First-principles data

* SrSc15Ge32 (No. 8), Sr at infinite dilution: r2SCAN heat of solution of the dopant 0.19 eV, heat of solution of the dopant at saturation 1.91 eV, change of volume by one atom of the dopant 19.9 Å³, binding energy of the dopant with a vacancy 0.49 eV
* Ti11ReB24 (No. 166), Re at infinite dilution: r2SCAN heat of solution of the dopant -0.02 eV, heat of solution of the dopant at saturation 1.36 eV, change of volume by one atom of the dopant -0.9 Å³, binding energy of the dopant with a vacancy 1.07 eV
* La28Pd11Ge (No. 8), Ge at infinite dilution: r2SCAN heat of solution of the dopant -2.11 eV, heat of solution of the dopant at saturation 0.21 eV, change of volume by one atom of the dopant 5.4 Å³, binding energy of the dopant with a vacancy -0.01 eV
* Ti16PtSi31 (C2), dilute Pt solute: r2SCAN (remark: with the Pt on Ti) heat of solution of the dopant -0.37 eV, heat of solution of the dopant at saturation 1.24 eV, change of volume by one atom of the dopant -1.4 Å³, binding energy of the dopant with a vacancy 0.92 eV